crystal; system; method; remark; result
Ir65Ti35 as a non-crystalline solid; from a melt-quench simulation; DFT-PBEsol; a learned potential made the glass; "closest Ti···Ti contact 2.63 Å; min. Ti-to-Ir NN distance 2.35 Å; closest Ir···Ir contact 2.47 Å"
atomic Pt adsorbed on Si-terminated PtSi(011) (axes b < a < c) precovered with 10.1 Si per nm²; 1.58 nm² cell; rev-vdW-DF2; the surface itself rearranges; "q_ads (Bader) -1.16 e; ΔΦ (after minus before adsorption) 0.07 eV; highest adsorbate normal-mode frequency (harmonic approximation) 133 1/cm"
single Sb adatom at a close-packed step on vicinal Rh(100); -; RPBE; not checked against measurements; adatom binding energy at the foot of the step, relative to the free atom (negative if bound) -4.795 eV
zinc blende Si0.5Ge0.5; Cu-on-Si substitution, atomically ordered alloy, net magnetization 1 μB/cell (q = -2), 0 μB/cell (q = -3); DD-r2SCAN; such barriers missed their lab check, and real ones can be far lower; "height of the crossing point above the initial-state minimum in the configuration coordinate diagram, electron capture at q = -2 0.00 eV; Marcus barrier for electron capture in charge state -2 0.00 eV; activation barrier for capture of a hole at charge -3, Marcus model 2.07 eV"